According to N12, CuBC4N4 (copper(I) tetracyanoborate) (P-43m, no. 215) has a theoretical largest energy gap near the Fermi level of 3.454 eV and a theoretical HOMO-LUMO gap of 3.454 eV.

According to r²SCAN, Sn substituting for In (site 2 of 8) in In8N5As3 (P3m1) (1 in 24) has a lattice parameter a of 3.830 Å, a lattice parameter c of 24.84 Å, a mean distance between the dopant and its 3 nearest neighbours of 2.186 Å and a volumetric strain based on volume per atom of 0.059 %.

According to r²SCAN+D3(BJ), Mg at the Sn position (MgSn) (4-fold site) in La2Pd4Sn3Ge (C222, no. 21) (1-in-9 replacement) (remark: doubtful: it includes the strain energy of another functional's geometry) has a ΔE_sub of 0.1 eV.

At the vdW-DF2 level, the (110) surface plane of Ba4CaZn (P4/mmm, no. 123) (film thickness 8.7 Å) shows a N(E) within ~0.2 eV of E_F of 1.596 states/eV per atom.

According to MS-PBEl, Ba2Sr2HfTiS8 (Amm2, no. 38) has a theoretical bandgap energy of 0.5 eV.

At the TM level, Sr2AgGa3Al4 (P-4m2, no. 115) (remark: doubtful) shows a N(E) within ~0.4 eV of E_F of 0.265 states/eV per atom.

At the r²SCAN level, the (100) surface plane of V5Si (Cmmm, no. 65) (film thickness 4.1 Å) shows a surface energy per unit area of 2.5 J/m².

According to GGA-PBEsol, Hg at the In position (HgIn) (site 1 of 2) in Ti2In5 (P4/mbm, no. 127) (1-in-20 replacement) has a N(E) within ~0.4 eV of E_F of 0.699 states/eV per atom.

At the rVV10 level, P at the S position (PS) (site 1 of 3) in PtTa2S6 (C2/m, no. 12) (1-in-18 replacement) shows a N(E) within ~0.4 eV of E_F of 0.193 states/eV per atom.

At the vdW-DF-cx level, the (110) surface plane of β-nickel pyrophosphate (film thickness 14.9 Å) (remark: not the ground state) shows an electron affinity χ of 5.9 eV.

At the GGA-PBEsol level, the (10-10) surface plane of La4AuAg2Ga (R-3m, no. 166) (film thickness 4.6 Å) shows a theoretical bandgap energy of 0.0 eV.

At the HSE12 level, a neutral Te-on-Se antisite (site 4 of 6) in ZrTiSe3Te (Pm) (24-atom cell) shows a N(E) within ~0.4 eV of E_F of 0.146 states/eV per atom.

According to GGA-PBEsol, IrBiSe (P21/c, no. 14) has a volume of 22 Å³ per atom.

According to HSE12s, K2Ag2GeS4 (Fddd, no. 70) has a theoretical bandgap energy of 2.9 eV.

According to HSE, Ni at the Pt position (NiPt) in MgScPtCu (F-43m, no. 216) (1-in-8 replacement) has a N(E) within ~0.4 eV of E_F of 0.477 states/eV per atom.

According to r²SCAN+rVV10, Hf6TiC5N2 (Cm, no. 8) (remark: doubtful: the average over energy may be far from the value at the Fermi level itself, and can even change the other way) has a N(E) within ~0.4 eV of E_F of 0.181 states/eV per atom.

According to AM05, Al substituting for Zn (site 1 of 2) in Sr2Zn2As3 (C2/m) (1 in 12) (remark: doubtful: it includes the strain energy of another functional's geometry) has a ΔE_sub of 0.1 eV.

At the N12 level, the (110) surface of Ti2Nb2CN3 (P4mm) (8.7 Å film) shows a work function Φ of 2.9 eV.

According to EV93, the (100) surface plane of Cu5In (Cmmm, no. 65) (film thickness 7.6 Å) has a work function Φ of 3.8 eV.

At the r²SCAN level, the (010) surface of GeO2 (Cc) (13.4 Å film) (remark: doubtful: the cells may differ in a second way, such as a distortion that only some of them made, so their differences needn't come from the stated change) shows an electron affinity χ of 4.8 eV.

According to GGA-PBEsol, Ba2BiNbO6 (C2/m) has a formation energy per atom of -2.6 eV per atom.

According to HSE, WO2F2 (tungsten difluoride dioxide) (Cmcm, no. 63) has a theoretical bandgap energy of 4.0 eV.

At the r²SCAN+D3(BJ)-ATM level, a neutral Sc-on-Y antisite defect (ScY) (site 2 of 2) in Y2Sc4O9 (Cm, no. 8) (30-atom supercell, elemental reference states) (remark: doubtful: it includes the strain energy of another functional's geometry) shows an E_form of 0.2 eV.

At the TM level, the (100) surface plane of KLiCu2Cl4 (I222, no. 23) (film thickness 12.7 Å) (remark: doubtful: it includes the strain energy of another functional's geometry) shows a surface energy per unit area of 0.4 J/m².

According to r²SCAN, O at the S position (OS) in a sheet of SnS2 (tin disulfide) (1-in-24 replacement) has an ionization energy of 7.0 eV.

According to GGA-PBEsol, a neutral missing Au atom (VAu) in BaPd2Au4 (I4/mmm, no. 139) (28 atoms/cell) has a N(E) within ~0.4 eV of E_F of 0.424 states/eV per atom.

According to HISS, a neutral In vacancy in Zr2PtPdCu2In2 (P-4m2) (32-atom cell) has a N(E) within ~0.4 eV of E_F of 0.408 states/eV per atom.

At the rev-vdW-DF2 level, the (100) surface plane of La3Pd (Pnma, no. 62) (film thickness 3.6 Å) shows a work function Φ of 3.0 eV.

According to GGA-PBEsol, a neutral Rb interstitial in Rb2PtBr2I4 (I4/mmm) (36-atom cell, from the pure elements) (remark: doubtful) has an E_form of -0.5 eV.

At the r²SCAN+SOC level, Mg at the Bi position (MgBi) in SrPd2Bi (R-3m, no. 166) (1-in-8 replacement) shows a ΔE_sub of -0.1 eV.

At the r²SCAN level, a thin (0001)-oriented layer of Mg4PdAu2 (~15 Å thick, indexed on the ordered crystal's axes, outermost Mg replaced by Cd) shows a work function Φ of 4.0 eV.

At the HSE level, the (10-10) surface plane of CoGa2Al6 (P-62m, no. 189) (film thickness 11.8 Å) shows a theoretical bandgap energy of 0.0 eV.